Calculated properties

Within DFT-PBEsol, antipolar orthorhombic Pbca Hf₀.₅Zr₀.₅O₂ with a tin cation fraction of 18.8% (stress-free, one quasi-random Hf13Zr13Sn6O64 cell) (remark: not checked against measurements) is found to have a ΔE relative to the polar Pca2_1 phase of -8.2 meV per formula unit.

an interstitial Cu atom in normal-density a-SiO₂ generated by bond switching (charge -1, mean over cells' lowest sites) was studied in DFT-r2SCAN (remark: this method missed its lab check; the glass is a bond-switching model), where its separation of the copper atom from its closest neighbor equals 1.90 Å.

The reaction Si-O + NH3 → Si-NH2 + H-O of one molecule with one Si-O bond in a-SiO₂ (at one 1.65 Å bond picked for a low transition state and for a low product, with the attacked Si bonded to 4 O, and the leaving O to 2 Si at an angle of 157° to the bond) was studied in PBE0-D3(BJ) on r²SCAN+rVV10 geometries (remark: a learned potential made the glass), where its calculated zone-center band gap of the bare supercell before adding the molecule equals 8.25 eV, its calculated cell bandgap at the Γ point with the molecule adjacent, prior to reaction equals 7.78 eV, its calculated zone-center band gap of the transition-state supercell equals 7.00 eV and its calculated band gap E_g of the simulation cell (Γ point, product) equals 7.37 eV.

The I2-type BSF on (0001) in aluminum nitride (space group P6₃mc, hexagonal) (with 10×10²⁰ free electrons per cm³) was studied in LDA on r²SCAN geometries (remark: not checked against measurements), where its fault energy per unit area equals -79.7 mJ/m².

gas-phase formation of a rearranged O₂CH⁺ ion via e⁻ + Mn(O₂CH)₂ → Mn(O₂CH) + O₂CH⁺ + 2e⁻ was studied in ωB97M-V//ωB97X-D3(BJ) (remark: not checked against measurements), where its 0 K thermochemical limit for the reaction equals 12.48 eV.

Within r²SCAN+rVV10//rev-vdW-DF2, the reaction MoCp(CO)2(NO)* + H* → Mo(CO)2(NO)* + CpH* on Mo(110) precovered with 4.6 H per nm² (1.75 nm² cell) (remark: the same calculation in rev-vdW-DF2 missed its lab check on clean surfaces' barriers; the barrier may be too high, as the path starts above the reactants' lowest state; the path may rise further; only an estimate, as no saddle converged; further bonds break past the saddle) is found to have a reaction barrier referenced to the separately adsorbed reactants of 3.74 eV.

Within r²SCAN on r²SCAN+rVV10 geometries, a surface N atom (bonded to H and Si, and to C of the adsorbate; 0.4 Å below the adsorbate-free surface's top heavy atom) beside reacted CO (inserted into a surface Si-N bond) on amorphous Si₃N₄ (NH₂: 4.3 nm⁻², NH: 4.3 nm⁻²) (coverage 0.86 per nm²) (remark: one small patch, and a learned potential made the glass; the surface is metastable, as it has a lower form; other products may be lower) is found to have a ground-state Bader charge of N of -1.60 e and an atoms-in-molecules (AIM) charge on N with the core vacancy present and its charge counted of -1.37 e.

Within HISS + one-dimensional multiphonon theory with HSE06 coupling, a vacancy of O next to interstitial H in wurtzite ZnO (space group P63mc) (net spin 1 μB at charge +2 and 0 μB at charge +1, in a metastable form at charge +1) (remark: one charge is never the lowest (negative U); the pair isn't bound at some charges; near or past the s-wave limit, so it only shows fast capture; such values missed their lab check badly, and real capture can be far faster) is found to have an electron capture cross section by direct multiphonon emission at 300 K for the defect in charge state +2 of 5.7e-14 cm².

the gas-phase ion-pair formation e⁻ + CH2SH → CH2⁺ + SH⁻ + e⁻ (parent molecule: sulfanylmethyl radical) was studied in r²SCAN-D4//ωB97X-D3(BJ) (remark: not checked against measurements), where its 0 K thermochemical limit for the reaction equals 12.14 eV.

wurtzite GaN with Dy on 8.33% of the cation sites (stress-free, one quasi-random Ga44Dy4N48 cell, single domain) was studied in DFT (LDA) (remark: not checked against measurements), where its stiffness tensor element c11 equals 324 GPa, its stiffness tensor element c12 equals 138 GPa, its stiffness tensor element c13 equals 113 GPa, its stiffness tensor element c33 equals 338 GPa and its stiffness tensor element c44 equals 85 GPa.

Within HSE06 + Boltzmann transport with a constant mean free path, ZrPdSi (space group Pnma, orthorhombic) (r2SCAN structure, axes b < a < c) (remark: the same calculation in r2SCAN missed its lab check; its Fermi surface is small, so slight doping could change this greatly) is found to have a low-field ordinary Hall constant at 295 K for a field applied along the a direction (positive if hole-like) of -147 ×10⁻¹⁰ m³/C, a low-field ordinary Hall constant at 295 K for a field applied along the b direction (positive if hole-like) of 91.1 ×10⁻¹⁰ m³/C, an ordinary weak-field Hall coefficient at 295 K with the field along the c axis (negative for electron-like carriers) of 66.4 ×10⁻¹⁰ m³/C and a 295 K ordinary Hall coeff. (low field, avg. over directions, − for electrons, + for holes) of 3.47 ×10⁻¹⁰ m³/C.

An O atom (bonded to 2 In and 1 Ga; 3.42 Å from the defect) at an O vacancy (charge 0; the missing O was bonded to 2 In and 2 Ga; nearest metals Ga at 1.5 Å, Ga at 1.7 Å, In at 2.3 Å, In at 2.4 Å and Ga at 3.4 Å) in amorphous In-Ga-Zn oxide (In:Ga:Zn = 4:1:1) was studied in LAK on r²SCAN geometries (remark: such values missed their lab check; a learned potential made the glass; the structure isn't a minimum in HSE06), where its ¹⁷O quadrupole coupling constant (C_Q) equals 3.62 MHz.

Within r²SCAN+rVV10, a slab model of the orthorhombic Pca21 ZrO₂ (001) surface (free-standing, 6 cation layers) (polar axis c, with 1 × (O replaced by NH) on each face per 27 Å² cell, faces named by its polarization as cut) (remark: not checked against measurements; the film left that phase as it relaxed, and what it became depends on the search) is found to have an average cation Bader charge in cation layer 1 (counted from the positive polar surface) of 2.57 e, an average cation Bader charge in cation layer 2 (counted from the positive polar surface) of 2.67 e, an average cation Bader charge in cation layer 3 (counted from the positive polar surface) of 2.67 e, an average cation Bader charge in cation layer 4 (counted from the positive polar surface) of 2.67 e, an average cation Bader charge in cation layer 5 (counted from the positive polar surface) of 2.67 e and an average cation Bader charge in cation layer 6 (counted from the positive polar surface) of 2.57 e.

Carbon displaced off-center from the cobalt lattice site in cobalt monosilicide (space group P2₁3, cubic) was studied in RPBE (remark: not checked against measurements), where its ΔE_f relative to the most stable C site (Co-rich limit set by E_f = 0 for a native defect) equals 2.81 eV, its ΔE_f relative to the most stable C site (Si-rich limit set by E_f = 0 for a native defect) equals 0.00 eV and its formation energy above that of the most favorable C site, for chemical potentials at the middle of their allowed range equals 1.08 eV.

Within ωB97M-V without VV10//ωB97X-D3(BJ), gaseous SiH(OH)2 (name: hydridodihydroxosilicon) (remark: not checked against measurements) is found to have an average static electronic dipole polarizability of 6.00 Å3.

Zinc at a substitutional site in face-centered cubic rhodium metal was studied in RPBE (remark: the same calculation in PBEsol missed its lab check), where its diagonal component of the isotropic elastic dipole tensor, P_11 = P_22 = P_33 (positive for lattice expansion) equals 0.2 eV.